As measured, SrHfO3 (orthorhombic perovskite, Pnma) has a density of 7.6 g/cm³. Calculations on strontium hafnate (R-3c) with PBE yield a mass density of 7.45 g/cm³, an energy relative to competing phases of 5 meV/atom and an E_coh per atom of 6.80 eV atom⁻¹. With r²SCAN+U, we obtain for Li₃CoO₄ (Pmn2₁) a calculated direct gap Eg^dir of 1.51 eV. Calculations on ScMoF6 (R-3) with r²SCAN+U yield a ΔHf of -3.53 eV atom⁻¹. With r2SCAN, we obtain for La₂Mg₃Os (P4/mmm) a ΔHf of -0.06 eV atom⁻¹.